First-principles data

With MACE-MPA-0 (machine-learned potential), we obtain for tetragonal K3Au2Br [P4/mmm, tetragonal] (remark: without LO-TO splitting) a highest Γ-point phonon frequency of 133 1/cm.
Calculations on rhombohedral In3Al2P4As [R3m, rhombohedral] with GGA-PBEsol yield a transverse acoustic velocity vT in polycrystalline form of 2.921 km/s and a Debye temperature derived from elastic moduli of 336.9 K.
With rev-vdW-DF2, we obtain for cubic ScPdSn [F-43m, cubic] a DOS within ~0.2 eV of EF of 0.964 states/eV per atom, a mean Fermi velocity ⟨vF⟩ of 3.277 10⁵ m/s, a modulus of rigidity (Hill average) of 32.21 GPa, an aggregate Young's modulus Y (VRH) of 87.20 GPa, a C11 of 146.6 GPa and a C12 of 75.56 GPa.
Calculations on L12 TiAl3 (applied [110]–[001] shear of +4.5%) with GGA-PBEsol yield a computed band gap of 0.00 eV. As measured, unstrained TiAl3 (phase not stated) has a band gap of 0 eV (metallic, no gap).